First-principles data

compound; space group; functional; Fröhlich polaron coupling constant for the carrier type with stronger coupling, using phonons from r2SCAN
Li2SrSe2; P-3m1; r2SCAN's bands and phonons, by Fröhlich's formula; 2.2
AlGeO3; P-31m, no. 162; r2SCAN's bands and phonons, by Fröhlich's formula; 2.1
BaBe(PO4)F; Cc, no. 9; r2SCAN's bands and phonons, by Fröhlich's formula; 16.7
Sc2In4O9; P-3c1, no. 165; r2SCAN's bands and phonons, by Fröhlich's formula; 2.7
orthorhombic perovskite CaHfO3; -; r2SCAN's bands and phonons, by Fröhlich's formula; 3.5